First-principles data

- triclinic Sn2Si3C2Ge3 [P1, No. 1], neutral Si vacancy defect (Vac_Si) (site 3 of 3), 30-atom supercell, referenced to the pure elements: DFT (PBE) formation energy -0.55 eV
- monoclinic YSc2AlN4 [P2/m, No. 10], neutral Al vacancy defect (Vac_Al), 32-atom supercell, referenced to the pure elements: PET-MAD-S 1.6 (machine-learned potential) formation energy 6.29 eV
- tetragonal PbGeC2 [P-4m2, No. 115], neutral Pb vacancy defect (Vac_Pb), 32-atom supercell, referenced to the pure elements: DFT (PBEsol) formation energy 4.19 eV
- rock-salt CsCl [Fm-3m], neutral Cl vacancy, 32-atom cell, Cs-rich: PET-OMat-S (machine-learned potential) formation energy -0.05 eV
- monoclinic Mg2GeSiN4 [P21, No. 4], neutral Mg vacancy defect (Vac_Mg) (site 1 of 2), 32-atom supercell, referenced to the pure elements: DFT (PBEsol) formation energy 6.42 eV
- Ga2BiSe4 [P4/nnc], neutral Bi vacancy, 28-atom cell, from the pure elements: DFT (PBEsol) formation energy 2.17 eV
- rhombohedral In4PAsSb2 [R3m, No. 160], neutral antisite P on the As sublattice (P_As), 32-atom supercell, referenced to the pure elements: r2SCAN meta-GGA formation energy 0.18 eV
- MoGeSi [I4mm], neutral C interstitial, 27-atom cell, from the pure elements: PW91 (remark: doubtful: it includes the strain energy of another functional's geometry) formation energy 3.72 eV
- SiO2 [P3121], neutral Si vacancy, 27-atom cell, Si-rich: DFT-LDA (remark: doubtful) formation energy 17.25 eV
- tetragonal SrPd2Ge2 [I4/mmm, No. 139], neutral Ge vacancy defect (Vac_Ge), 25-atom supercell, referenced to the pure elements: PET-OMAD-S (machine-learned potential) formation energy 1.95 eV
- rhombohedral TiTaC2 [R-3m, No. 166], neutral Ti vacancy defect (Vac_Ti), 28-atom supercell, referenced to the pure elements: PET-OMat-S (machine-learned potential) formation energy 5.83 eV
- In3Al2PAs4 [Cm], neutral P-on-As antisite (next to 4 In), 30-atom cell, from the pure elements: DFT-LDA formation energy -0.09 eV